First-principles data

[GW (G₀W₀@PBE)] Ca1 F4 Sr1 in P4/mmm, No. 123: calculated band gap = 10.3 eV
[PET-OMat-S (machine-learned potential)] A15 Ta3Si in Pm-3n, No. 223, -1.5% uniaxial strain along [110]: volume = 17 Å³ per atom
[GGA-PBEsol] ZnSiN2 in P3m1, +2.4% biaxial strain in the (0001) plane (remark: without LO-TO splitting): highest zone-center phonon frequency = 972 cm⁻¹
[revPBE+D3] sinoite (Si2N2O): calculated band gap = 5.3 eV
[optB88-vdW] Cd4S3Se in P3m1, -1% biaxial strain in the (0001) plane: mean electron effective mass = 0.09 electron masses
[LDA] Cr1 Mo1 Si2 in P2_1, No. 4: density of states within about 0.2 eV of the Fermi level = 0.892 states/eV per atom
[HSE06] AsSbSeTe2 in R3m (remark: doubtful: the step to a band edge, which was taken from another method's bands, may not hold here): calculated smallest direct gap = 0.358 eV
[AM05] Ba1 Ge1 O3 in Amm2, No. 38: transverse speed of sound in a polycrystal = 2.351 km/s, elastic Debye temperature = 322.3 K